r²SCAN predicts that ZnO in P6₃mc, No. 186 (wurtzite phase, tensile loading in the [0001] direction under 8 GPa constant confining pressure, remaining stresses relaxed, stress and strain measured from the hydrostatically compressed state) has a [21̄1̄0] lateral strain at a longitudinal tensile strain of 1% of -0.4 %, a [21̄1̄0] lateral strain at a longitudinal tensile strain of 2.5% of -0.9 %, a [21̄1̄0] lateral strain at a longitudinal tensile strain of 5% of -1.9 %, a [21̄1̄0] lateral strain at a longitudinal tensile strain of 7.5% of -2.8 %, a [21̄1̄0] lateral strain at a longitudinal tensile strain of 10% of -3.6 % and a [21̄1̄0] lateral strain at a longitudinal tensile strain of 12.5% of -4.3 %.

r2SCAN+rVV10 predicts that the band of the Mo-O stretch of O bonded to Ir and Mo (one mode per cell) at the reacting site after the step MoOCl4 → MoOCl3* + Cl* on pristine Ir(111) (cell covering 1.0 square nanometres) (remark: the product may have lower forms) has an average bond length for the stretching mode of 1.768 angstrom and a Cartesian IFC between the bonded atoms in the bond direction of 28.6 eV/Å².

DD-PBE0 on HSE06 geometries gives a fluorine–scandium defect pair (FO–ScHf) in m-HfO₂ (charge +1, spin 1/2, on the O site with 3 Hf at a mean 2.08 Å, about C1 symmetry, nucleus: Hf with 7 O at 2.04 to 2.23 Å, 2.23 Å from the atom with the most spin) (remark: the isotropic part lacks core polarization) an isotropic hyperfine coupling constant of ¹⁷⁷Hf of -14.2 MHz and a ¹⁷⁷Hf anisotropic hyperfine parameter b (A∥ = a + 2b) of -0.62 MHz.

ωB97X-D3(BJ) predicts that the formation of RhH₂(PH₂)(CO)₃ from RhH(CO)₃ and PH₃ by gas-phase oxidative addition has a ΔS‡(298 K, 1 bar) relative to separated reactants on the singlet surface of -148.2 J/(mol K) and a ZPE contribution to ΔH‡ relative to the separated reactants on the singlet surface of 4.7 kJ mol⁻¹.

optB86b-vdW gives a 5-layer-thick WS₂ nanosheet stacked in the order AbA, CaC, AbA, CaC, AbA (stacking listed bottom to top, anions in uppercase) (remark: not checked against measurements; this method probably binds layers somewhat too strongly) an interlayer E_bind (per interface) of 25.10 meV Å⁻².

LAK on r2SCAN geometries gives an H atom (of a hydroxyl; nearest O at 0.983 and 1.77 Å; its O has In at 2.18 Å (which has 6 O), In at 2.19 Å (5 O), In at 2.32 Å (6 O)) at interstitial H (charge +1; as a hydroxyl; nearest metals Zn at 2.3 Å, In at 2.4 Å, In at 2.4 Å, In at 2.6 Å and In at 3.7 Å) in amorphous InZnO_x (In/Zn = 5/1) (remark: such values missed their lab check, which had only other elements; a learned potential made the glass) a ²H C_Q of 0.235 MHz and an asymmetry parameter η of the electric field gradient tensor of 0.03.

HSE06 predicts that tetragonal (P42/nmc) HfO₂ co-doped with 6.25 at.% Si and 6.25 at.% Sn (cation basis) (zero stress, one Hf₂₈Si₂Sn₂O₆₄ special quasirandom structure (SQS)) (remark: not checked against measurements; the tetragonal cell is distorted, and is tetragonal only on average) has a pseudocubic short-axis length of 5.042 angstrom, a middle pseudocubic lattice parameter of 5.078 angstrom and a max(apc, bpc, cpc) of 5.262 angstrom.

HSE06 predicts that an Al atom (bonded to 5 O at 1.80 to 1.90 Å; bonded to the added O; 2.7 Å into the amorphous Al2O3 from the interface) at interstitial O (charge -2; 2.8 Å into the amorphous Al2O3 from the interface) in a stack of a-Al₂O₃-coated a-InGa₃Zn₂O₈ (remark: one small model of the interface; includes a wider rearrangement of the stack) has a ground-state IAO charge of Al of 1.29 e.

PBEsol ΔSCF on r2SCAN+rVV10 geometries predicts that a surface Co atom (bonded to H and 9 Co, and to C of the adsorbate; 0.1 Å above the adsorbate-free surface's top heavy atom) beside intact adsorbed AlMe2Cl on bare Co(0001) surface (adsorbate coverage of 1.19 per nm²) (remark: its lab check passed, but had no case like this; partly dissociated, with a bond stretched by over 18%; its calibration, in a metal, may not carry over; at best metastable, as a reacted form is lower; about the mean of a spin-split line) has a Co 2p3/2 core-level binding energy (CLBE, Fermi-level reference, aligned to one measured peak) of 778.20 eV.

r2SCAN+rVV10 predicts that a loss peak (mostly the Si-H stretch of SiH bonded to three Si) in the infrared difference spectrum (after less before, reacting groups only, field normal to the surface, 20 cm-1 line width) of the step Si-H* + MoOCl4 → Si-MoOCl3* + HCl on hydrogen-terminated silicon (100)-(2×1) with one hydrogen atom at each end of every dimer (cell covering 1.2 square nanometres) (remark: the product may have lower forms) has a harmonic wavenumber of 2161 cm^-1.

GGA-PBEsol predicts that orthorhombic antipolar HfO₂ (space group No. 61, Pbca) containing indium on 6.25% of its cation sites and charge-balancing oxygen vacancies on 1.56% of its O sites (on a (001) polar-phase template at 0% epitaxial strain, in its own energetically favored orientation, one Hf₃₀In₂O₆₃ quasirandom configuration) (remark: not checked against measurements) has an energy relative to the polar o-phase (Pca2_1) film of -11.1 meV per formula unit.

r2SCAN-D4//ωB97X-D3(BJ) predicts that the gas-phase silylation Ti(CH3)Cl3 + SiHCl3 → Ti(SiCl3)Cl3 + CH4 (remark: not checked against measurements) has an enthalpic barrier at 298 K from infinitely separated reactants along the singlet reaction path of 105.8 kJ mol⁻¹.

PBE0-D3(BJ) on r2SCAN+rVV10 geometries gives the reaction Te-O + HF → Te-F + H-O of one molecule with one Te-O bond in amorphous phase of TeO₂ (at one 1.84 Å bond picked for a low transition state and for a low product, with the attacked Te bonded to 3 O, and the leaving O to 1 Te) (remark: a learned potential made the glass; the molecule splits at another bond first; the attacked bond doesn't fully break) a computed zone-centre energy gap of the cell at the product geometry of 4.60 eV.

r2SCAN+rVV10 predicts that perovskite SrZrO3 with 2 Ga for Zr and 1 O vacancy in 8 formula units (lowest arrangement found, stress-free, space group Amm2, pseudocubic axes a ≤ b ≤ c) (remark: not checked against measurements; includes local shifts around the defects) has a polar displacement parallel to a averaged over zirconium sites of 0.008 angstrom, an average polar displacement of Zr along b of 0.008 angstrom and a mean polar off-centring of zirconium along the c axis of 0.000 angstrom.

r²SCAN gives an O atom (bonded to 2 In and 2 Zn at 2.04 to 2.13 Å) in amorphous 2:1:2 indium-gallium-zinc oxide (no defects, quench #5) (remark: such values missed their lab check; a learned potential made the glass) a ¹⁷O QCC (C_Q) of -2.41 MHz and an asymmetry parameter η of the electric field gradient tensor of 0.45.

transition-state theory on r2SCAN+rVV10 predicts that the reaction O-H* + SnMe(NMe2)3 → O-SnMe(NMe2)2* + HNMe2 (first ligand exchange) on hydroxylated bixbyite In₂O₃(111) with 3.4 bridging OH/nm² (cell cross-section 1.78 nm² parallel to the surface) (remark: this method missed its lab check on barriers; a barrierless path may exist; the products lie above the transition state; the saddle may be that of another motion) has a log10 of the rate constant in s⁻¹ from an intermediate at 100 °C of 11.1, a log10 of the rate constant in s⁻¹ from an intermediate at 200 °C of 11.4, a log10 of the rate constant in s⁻¹ from an intermediate at 300 °C of 11.7 and a log10 of the rate constant in s⁻¹ from an intermediate at 400 °C of 11.8.

rev-vdW-DF2//r2SCAN+rVV10 gives the reaction N-SiH2Cl* + N → N-SiHCl* + NH (hydrogen abstraction by a radical; following N-H* + SiH2Cl2 → N-SiH2Cl* + HCl; the grafted Si is bonded to one NH of the surface) on β-Si3N4(0001) with 6.0 NH2 and 6.0 NH per nm² (1.50 nm² cell) (remark: not checked against measurements) an energy of reaction ΔEr (reactants and products both separated) of 0.21 eV, an energy of the adsorbed products relative to the separated reactants, prior to desorption of -0.03 eV and a gaseous product desorption energy of 0.23 eV.

r²SCAN predicts that a carbon–gallium defect pair (CO–GaHf) in ordered Hf₀.₅Zr₀.₅O₂ in Pc, No. 7 (polar orthorhombic phase, Hf and Zr in alternate (001) planes, charge +3, on the O site with 2 Zr at 2.04 to 2.16 Å and 1 Hf at 2.13 Å, atom: Ga with 4 O at 1.83 to 2.16 Å and 1 C at 1.94 Å, part of the defect) has a net Bader charge on Ga in the ground state of 1.78 e.

r2SCAN+rVV10 predicts that a surface In atom (bonded to 2 P, and to N of the adsorbate; 0.7 Å below the adsorbate-free surface's top heavy atom) beside reacted NF3 (split into N (on In and P), 2 × F (on P) and F (on In)) on pristine InP(110) (adsorbate coverage of 0.68 per nm²) (remark: other products may be lower) has an internuclear distance of the indium-phosphorus bond of 2.52 angstrom and a d(In–N_ads) of 2.24 angstrom.

DD-PBE0 on HSE06 geometries predicts that a silicon–zirconium defect pair (SiAl–ZrAl) in sapphire (Al₂O₃) (charge -1, spin 1/2, about C1 symmetry, nucleus: Zr with 6 O at 2.10 to 2.23 Å, part of the defect and with the most spin) (remark: hardly checked against measurements for such a metal; this charge is never the stable one; much of the isotropic part may be the PAW potential's error; the isotropic part is numerically unsure by about 3 MHz; the orbital term is left out, and may be large; the isotropic part lacks core polarization) has a ⁹¹Zr isotropic hyperfine coupling constant of 135 MHz.

ωB97X-D3(BJ) predicts that Hf(N(CH₃)₂)4 + SiHCl₃ → Hf(N(CH₃)₂)3(SiCl₃) + HN(CH₃)₂ (silylation, gas phase) has a reacting Hf-N bond length in reactant 1 of 2.05 angstrom, a Hf–N Mayer bond order in the first reactant (reacting bond) of 1.04, a Hirshfeld partial charge on the Hf atom of the first reactant of 0.70 e, a bond distance d(H–Si) (reactant 2, reacting bond) of 1.47 angstrom and a H–Si Mayer bond order in the second reactant (reacting bond) of 0.94.

rev-vdW-DF2 gives an ordered monolayer of the carboxylic acid C12H22O2 (R-COOH → RCOO* + H*, R = undec-10-enyl, H* on a surface anion) on bare GaN(10-10) (3.04 molecules per nm², 1 per cell) a n(gauche) for the tail bonds of 0 per cell, a mean number of surface anchoring bonds of 2 per molecule and an average adsorbate–substrate bond length d(O–Ga) of 1.99 angstrom.

RPBE//rev-vdW-DF2 predicts that the reaction HI* → H* + I* on Mo(110) precovered with 1.7 PhEt per nm² (1.75 nm² cell, PhEt: ethylbenzene) (remark: the search may have missed a lower arrangement of the layer; the clean surface was searched harder than the layer; the saddle is mainly another motion than the bond's breaking; the clean surface's cell may differ in width; the clean surface's value is doubtful) has a coverage-induced shift of the transition-state energy from its clean-surface value, both relative to the gas phase of 0.29 eV.

LAK on r2SCAN geometries predicts that an O atom (bonded to 3 In and 1 Ga; 2.72 Å from the defect) at an O vacancy (charge 0; the missing O was bonded to 2 In and 2 Ga; nearest metals Ga at 1.6 Å, In at 2.0 Å, In at 2.2 Å, Ga at 2.2 Å and Zn at 3.5 Å) in amorphous 2:3:1 indium-gallium-zinc oxide (remark: such values missed their lab check; a learned potential made the glass) has a ¹⁷O QCC (C_Q) of 0.52 MHz.

RPBE//r2SCAN+rVV10 gives the reaction H2O → OH* + H* (dissociative adsorption) on bare Cu(110) surface (cell cross-section 1.08 nm² parallel to the surface) (remark: r2SCAN+rVV10 missed its lab check on barriers) a surface reaction barrier from the adsorbed reactant, E_act of 0.96 eV, an energy of the transition state above the separated reactants of 0.85 eV and a reverse barrier height Eb,rev of 0.84 eV.

GGA-PBEsol predicts that BeO in P6₃mc, No. 186 (B4 structure, fully relaxed (pure) shear in the (0001)[11̄00] system) has a true (Cauchy) shear stress when sheared by 1.4% of 1.91 GPa, a true (Cauchy) shear stress when sheared by 3.5% of 4.75 GPa, a true (Cauchy) shear stress when sheared by 7% of 9.31 GPa, a true (Cauchy) shear stress when sheared by 10.5% of 13.5 GPa, a true (Cauchy) shear stress when sheared by 14% of 17.2 GPa and a true (Cauchy) shear stress when sheared by 17.5% of 20.3 GPa.

HSE06-D3(BJ)//r2SCAN+rVV10 gives the reaction Ni* + 2 F* + pyridine(g) → Ni vacancy + NiF2(py)(g) (py = pyridine) at a top Ni atom (originally bonded to 5 F) on NiF₂(110) surface (simulation cell with a 1.20 nm² cross-section parallel to the surface) (remark: not checked against measurements) an overall ΔE per removed atom of 3.69 eV.

transition-state theory with Eckart tunneling on PW6B95-D3(BJ)//ωB97X-D3(BJ) (ωB97X-V for some structures) predicts that the gas-phase protolysis Ru(acac)2(CO)2 + HI → Ru(acac)I(CO)2 + Hacac (Hacac: acetylacetone (enol), acac: acetylacetonate) (remark: the same calculation in ωB97M-V missed its lab check on rates) has a log₁₀ of the rate coefficient in cm³ molecule⁻¹ s⁻¹ at 100 °C in the high-pressure limit of -20.7, a log₁₀ of the rate coefficient in cm³ molecule⁻¹ s⁻¹ at 200 °C in the high-pressure limit of -19.2, a log₁₀ of the rate coefficient in cm³ molecule⁻¹ s⁻¹ at 300 °C in the high-pressure limit of -18.2 and a log₁₀ of the rate coefficient in cm³ molecule⁻¹ s⁻¹ at 400 °C in the high-pressure limit of -17.4.

LAK on r2SCAN geometries gives an O atom (bonded to 2 In and 1 Ga; 2.93 Å from the defect) at an O vacancy with one H 2.7 Å away (charge -1; as H on metal; the missing O was bonded to 2 In and 1 Zn; the metals nearest to the vacant site are Zn at 1.7 Å, In at 1.7 Å, In at 2.3 Å, Zn at 3.2 Å and In at 3.3 Å) in amorphous InGaZnO4 of low density (5.53 g/cm³) (remark: such values missed their lab check; a learned potential made the glass; metals trap two of the electrons, and in HSE06 such forms are almost never as stable as charge +1) a ¹⁷O QCC (C_Q) of 3.93 MHz.

r2SCAN+rVV10 gives the band of the antisymmetric Mo-Cl stretch of Cl bonded to Mo and W (one mode per cell) at the reacting site before the step MoCl4* → MoCl3* + Cl* (earlier: MoCl5 dissociates at its bond to Cl) on pristine W(110) (cell covering 1.1 square nanometres) (remark: not checked against measurements) a per-cell infrared absorption intensity for light polarized normal to the surface of 0.0 km/mol.

HSE06 gives N on O's site near the interface of amorphous Al2O3 on β-Ga2O3(-201) (3.3 Å into the β-Ga2O3 from interface 1) (remark: one site in one model; includes a wider rearrangement of the stack; an unsure charge correction; this method missed its lab check) a (+5/+2) charge transition level above the VBM of β-Ga₂O₃ of 0.99 eV.

binary-encounter-Bethe (BEB) theory on G0W0 levels//ωB97X-D3(BJ) predicts that gaseous Ta(NtBu)Cl (name: (tert-butylimido)chlorotantalum) (remark: not checked against measurements; spin-contaminated) has a Maxwellian-averaged ionization rate coefficient at an electron temperature of 2 eV of 1.3e-15 m³/s, a Maxwellian-averaged ionization rate coefficient at an electron temperature of 3 eV of 7.5e-15 m³/s, a Maxwellian-averaged ionization rate coefficient at an electron temperature of 5 eV of 4e-14 m³/s and a Maxwellian-averaged ionization rate coefficient at an electron temperature of 10 eV of 1.8e-13 m³/s.